First-principles data

When NaNd3GeS7 (P63) (at 300 K) is calculated with DFT-r2SCAN, the frequency below which heat is carried in 100 nm grains (50%) is 45 cm-1 and the frequency below which heat is carried in 100 nm grains (90%) is 123 cm-1.
When BiCo2BP2O10 (P21/m) (at 600 K) is calculated with r2SCAN+U, the frequency below which heat is carried in 100 nm grains (50%) is 61 cm-1 and the frequency below which heat is carried in 100 nm grains (90%) is 315 cm-1.
We ran DFT-r2SCAN on Al₅O₆(BO₃) (Cmc2₁, #36) (300 K) and found that its frequency below which heat is carried in 100 nm grains (50%) is 120 cm-1 and its frequency below which heat is carried in 100 nm grains (90%) is 380 cm-1.
We ran DFT-r2SCAN on Mg6ZrS8 (Fm-3m) (at 300 K) and found that its frequency below which heat is carried in 100 nm grains (50%) is 94 cm-1 and its frequency below which heat is carried in 100 nm grains (90%) is 255 cm-1.
We ran DFT-r2SCAN on CaLa₂PtO₆ (P2₁/c, #14) (300 K) and found that its frequency below which heat is carried in 100 nm grains (50%) is 61 cm-1 and its frequency below which heat is carried in 100 nm grains (90%) is 157 cm-1.
We ran DFT-r2SCAN on Mg₂TiSnO₆ (R3, #146) (300 K) and found that its frequency below which heat is carried in 100 nm grains (50%) is 104 cm-1 and its frequency below which heat is carried in 100 nm grains (90%) is 303 cm-1.
When Na₃Y₂ScSe₆ (C2/m, #12) (600 K) is calculated with r2SCAN+rVV10, the frequency below which heat is carried in 100 nm grains (50%) is 70 cm-1 and the frequency below which heat is carried in 100 nm grains (90%) is 135 cm-1.
When MnZr₂TaO₈ (C2/m, #12) (300 K) is calculated with r2SCAN+U, the frequency below which heat is carried in 100 nm grains (50%) is 99 cm-1 and the frequency below which heat is carried in 100 nm grains (90%) is 285 cm-1.
When Sr2LaNbN4 (Pmn21) (at 600 K) is calculated with DFT-r2SCAN, the frequency below which heat is carried in 100 nm grains (50%) is 56 cm-1 and the frequency below which heat is carried in 100 nm grains (90%) is 150 cm-1.
When Sr₃BiP (Pnma, #62) (300 K) is calculated with r2SCAN+rVV10, the frequency below which heat is carried in 100 nm grains (50%) is 59 cm-1 and the frequency below which heat is carried in 100 nm grains (90%) is 153 cm-1.
When hafnium tetrafluoride (C2/c, #15) (300 K) is calculated with DFT-r2SCAN, the frequency below which heat is carried in 100 nm grains (50%) is 61 cm-1 and the frequency below which heat is carried in 100 nm grains (90%) is 193 cm-1.
When BaCr(PO₄)₂ (C2/m, #12) (600 K) is calculated with r2SCAN+U, the frequency below which heat is carried in 100 nm grains (50%) is 121 cm-1 and the frequency below which heat is carried in 100 nm grains (90%) is 424 cm-1.
When BaGa₂Se₄ (I422, #97) (300 K) is calculated with r2SCAN+rVV10, the frequency below which heat is carried in 100 nm grains (50%) is 57 cm-1 and the frequency below which heat is carried in 100 nm grains (90%) is 151 cm-1.
When Rb₃NaTh₂S₆ (C2/m, #12) (600 K) is calculated with r2SCAN+rVV10, the frequency below which heat is carried in 100 nm grains (50%) is 41 cm-1 and the frequency below which heat is carried in 100 nm grains (90%) is 93 cm-1.
We ran r2SCAN+U on NiTe₆O₁₃ (R-3, #148) (600 K) and found that its frequency below which heat is carried in 100 nm grains (50%) is 35 cm-1 and its frequency below which heat is carried in 100 nm grains (90%) is 218 cm-1.
When MoO(PO₄) (Cc, #9) (300 K) is calculated with r2SCAN+U, the frequency below which heat is carried in 100 nm grains (50%) is 75 cm-1 and the frequency below which heat is carried in 100 nm grains (90%) is 262 cm-1.
When Mn₂Ga₂Se₅ (P-3m1, #164) (300 K) is calculated with r2SCAN+rVV10, the frequency below which heat is carried in 100 nm grains (50%) is 58 cm-1 and the frequency below which heat is carried in 100 nm grains (90%) is 108 cm-1.
When BiMgO₂F (P4mm, #99) (300 K) is calculated with r2SCAN+rVV10, the frequency below which heat is carried in 100 nm grains (50%) is 68 cm-1 and the frequency below which heat is carried in 100 nm grains (90%) is 398 cm-1.
We ran r2SCAN+rVV10 on Ba₂FeS₃ (Pnma, #62) (600 K) and found that its frequency below which heat is carried in 100 nm grains (50%) is 47 cm-1 and its frequency below which heat is carried in 100 nm grains (90%) is 108 cm-1.
When lithium nitridoferrate(II) (P-1, #2) (300 K) is calculated with DFT-r2SCAN, the frequency below which heat is carried in 100 nm grains (50%) is 78 cm-1 and the frequency below which heat is carried in 100 nm grains (90%) is 211 cm-1.
When baddeleyite (zirconia) (600 K) is calculated with DFT-r2SCAN, the frequency below which heat is carried in 100 nm grains (50%) is 118 cm-1 and the frequency below which heat is carried in 100 nm grains (90%) is 400 cm-1.
When Rb₄ThO₄ (C2/m, #12) (300 K) is calculated with DFT-r2SCAN, the frequency below which heat is carried in 100 nm grains (50%) is 48 cm-1 and the frequency below which heat is carried in 100 nm grains (90%) is 244 cm-1.
When BaAu₂SnSe₄ (I222, #23) (300 K) is calculated with r2SCAN+rVV10, the frequency below which heat is carried in 100 nm grains (50%) is 28 cm-1 and the frequency below which heat is carried in 100 nm grains (90%) is 74 cm-1.
We ran r2SCAN+rVV10 on CaY₂Se₄ (Imma, #74) (300 K) and found that its frequency below which heat is carried in 100 nm grains (50%) is 64 cm-1 and its frequency below which heat is carried in 100 nm grains (90%) is 152 cm-1.